DFT results

crystal	space group	functional	result
MgZn5Te6	P3m1	GLLB-SC	CBM effective mass 0.11 m₀
copper cadmium zinc sulfide Cu$_3$CdZn$_2$S$_6$	P3m1	MACE-MPA-0 (machine-learned potential)	compression modulus 66 GPa